DD-r²SCAN predicts that a N-on-B antisite defect in hexagonal BN (spin-polarized, total moment 1 μB at charge state +1 and 0 μB at charge state 0) has a mass-weighted displacement ΔQ between the charge states (+1/0) of 1.81 amu^½ Å and a largest displacement of an atom between the charge states (+1/0) of 0.41 Å.
HSE06 hybrid DFT gives In on Sn's site in rutile SnO2 in P42/mnm (net spin 1 μB at charge 0 and 0 μB at charge -1) a mass-weighted displacement ΔQ between the charge states (0/-1) of 3.24 amu^½ Å and a largest displacement of an atom between the charge states (0/-1) of 0.17 Å.
HSE06 hybrid DFT gives the H-N pair (Hᵢ–Nᵢ) in α-GaN (spin-polarized, total moment 1 μB at charge state +1 and 0 μB at charge state 0) a mass-weighted displacement ΔQ between the charge states (+1/0) of 2.25 amu^½ Å and a largest displacement of an atom between the charge states (+1/0) of 0.29 Å.
r2SCAN meta-GGA predicts that the Hf-vacancy pair (Hf_Si–V_N) in β-Si₃N₄ in P6₃/m, hexagonal (N site type: 3 × Si at mean 1.73 Å, spin polarization 0 μB at q = -1 and 1 μB at q = -2, metastable minimum used for q = -2) has a mass-weighted displacement ΔQ between the charge states (-1/-2) of 1.33 amu^½ Å and a largest displacement of an atom between the charge states (-1/-2) of 0.08 Å.
HISS predicts that the Zr-Li pair (Zr_Si–Liᵢ) in low quartz (SiO₂) (spin-polarized, total moment 0 μB at charge state +1 and 1 μB at charge state 0) has a mass-weighted displacement ΔQ between the charge states (+1/0) of 2.97 amu^½ Å and a largest displacement of an atom between the charge states (+1/0) of 0.25 Å.
HISS gives P substituting for O in β-Ga₂O₃ (O site type: 3 × Ga at mean 1.87 Å, spin polarization 1 μB at q = +2 and 0 μB at q = +1, metastable minimum used for q = +2) (remark: one charge is never the lowest (negative U)) a mass-weighted displacement ΔQ between the charge states (+2/+1) of 2.65 amu^½ Å and a largest displacement of an atom between the charge states (+2/+1) of 0.19 Å.
DD-r²SCAN predicts that a substitutional W impurity in Ge-I (spin-polarized, total moment 2 μB at charge state 0 and 1 μB at charge state -1) (remark: the spin is unsure) has a mass-weighted displacement ΔQ between the charge states (0/-1) of 1.12 amu^½ Å and a largest displacement of an atom between the charge states (0/-1) of 0.05 Å.
DD-r²SCAN predicts that Zn on In's site in bixbyite In2O3 in Ia-3 (on the In site with 6 O neighbours at a mean 2.19 Å, net spin 1 μB at charge 0 and 0 μB at charge -1, in a metastable form at charge 0) (remark: the same atoms are lower as another defect) has a mass-weighted displacement ΔQ between the charge states (0/-1) of 3.11 amu^½ Å and a largest displacement of an atom between the charge states (0/-1) of 0.26 Å.
DD-r²SCAN gives the Al-Li pair (Al_Ga–Li_Zn) in monoclinic indium gallium zinc oxide InGaZnO₄ in P2/m, monoclinic (no cation disorder, net spin moment per supercell 2 μB in charge state +1 and 1 μB in charge state 0) (remark: the pair isn't bound at some charges) a mass-weighted displacement ΔQ between the charge states (+1/0) of 2.94 amu^½ Å and a largest displacement of an atom between the charge states (+1/0) of 0.17 Å.
DD-r²SCAN gives Ge substituting for Zn in zinc-blende ZnSe in F-43m, cubic (spin-polarized, total moment 1 μB at charge state +1 and 0 μB at charge state 0) a mass-weighted displacement ΔQ between the charge states (+1/0) of 2.97 amu^½ Å and a largest displacement of an atom between the charge states (+1/0) of 0.14 Å.
r2SCAN meta-GGA predicts that N substituting for O in hexagonal La₂O₃ in P-3m1, trigonal (total magnetic moment 0 μB for q = +7 and 1 μB for q = +6, metastable configuration at q = +6) (remark: it has rearranged away from the named sites; one charge is never the lowest (negative U); an unsure charge correction) has a mass-weighted displacement ΔQ between the charge states (+7/+6) of 5.59 amu^½ Å and a largest displacement of an atom between the charge states (+7/+6) of 0.29 Å.
HSE06 hybrid DFT gives the Hf-vacancy pair (Hf_Al–V_N) in wurtzite AlN in P6₃mc, hexagonal (spin-polarized, total moment 1 μB at charge state +3 and 0 μB at charge state +2) (remark: the pair isn't bound at some charges) a mass-weighted displacement ΔQ between the charge states (+3/+2) of 3.07 amu^½ Å and a largest displacement of an atom between the charge states (+3/+2) of 0.48 Å.
HISS gives Pd substituting for Zr in monoclinic ZrO₂ (total magnetic moment 1 μB for q = -1 and 0 μB for q = -2, metastable configuration at q = -2) (remark: a lower electronic state was found) a mass-weighted displacement ΔQ between the charge states (-1/-2) of 2.13 amu^½ Å and a largest displacement of an atom between the charge states (-1/-2) of 0.27 Å.
HSE06 hybrid DFT predicts that interstitial O near the orthorhombic Hf₀.₅Zr₀.₅O₂(100)/amorphous SiO₂ interface (in a-SiO₂, 1.3 Å from interface 1, nearest neighbours 1 O + 1 Si (q = 0) and 1 Hf + 1 Si (q = -2)) (remark: one site in one model; a metastable level; this method missed its lab check; includes rebonding) has a mass-weighted displacement ΔQ between the charge states (0/-1) of 14.4 amu^½ Å.
HISS predicts that O on C's site next to a vacancy of C in 4H-SiC in P63mc (on the hexagonal site of C and the quasi-cubic site of C, net spin 0 μB at charge +2 and 1 μB at charge +1) has a mass-weighted displacement ΔQ between the charge states (+2/+1) of 1.62 amu^½ Å and a largest displacement of an atom between the charge states (+2/+1) of 0.21 Å.
HISS gives the S-Zn pair (S_Si–Zn_Si) in Si-I (spin-polarized, total moment 1 μB at charge state +1 and 0 μB at charge state 0) a mass-weighted displacement ΔQ between the charge states (+1/0) of 1.43 amu^½ Å and a largest displacement of an atom between the charge states (+1/0) of 0.09 Å.